Calculated properties

- amorphous InGaZnO4 of low density (5.53 g/cm³), Zn atom (bonded to 4 O and 1 H; to 5 O without the defect; 1.84 Å from the defect) at an O vacancy holding one H (charge -1; as H on metal; the missing O was bonded to 1 In, 1 Ga and 1 Zn; nearest metals Ga at 1.8 Å, Zn at 1.9 Å, In at 2.6 Å, Ga at 2.8 Å and Ga at 3.4 Å): LAK on r2SCAN geometries (remark: such values missed their lab check; a learned potential made the glass; metals trap two of the electrons, and in HSE06 such forms are almost never as stable as charge +1) ⁶⁷Zn quadrupole coupling constant (C_Q) 23.6 MHz